Computed values

| crystal | symmetry | case | functional | volume [Å³ per atom] |
|---|---|---|---|---|
| ScGe2SbSe5 | P3m1 | - | LDA | 23 |
| zinc-blende AlP | - | +1.6% biaxial strain in the (001) plane | PBE | 21 |
| ScLuF6 | P2/m | - | LAK | 13 |
| Zn3S2Se | Cc | - | Stillinger-Weber (force field) | 21 |
| ZrTi3Si2Ge2 | Pm | at 8 GPa | PBE | 15 |
| NbSiC2 | P3m1 | - | MACE-MPA-0 (machine-learned potential) | 12 |
| Ga2AlN3 | P3m1 | +0.8% biaxial strain in the (10-10) plane | PET-MAD-S 1.6 (machine-learned potential) | 11 |
| BaSrPCl | P4/mmm | - | PET-OMat-S (machine-learned potential) | 32 |